Computed values

formula, symmetry, functional, remark, ΔH_mix relative to Ba3SrTa2O9 (P63/m) and Ca3SrTa2O9 (P63/m) [meV atom⁻¹]
hexagonal Ba3Ca3Sr2Ta4O18, P-6, HSE06, doubtful: it includes the strain energy of another functional's geometry, 32.15
hexagonal BaCa5Sr2Ta4O18, P-6, PBEsol, doubtful: the cell and its end members may not have kept one structure, -4.893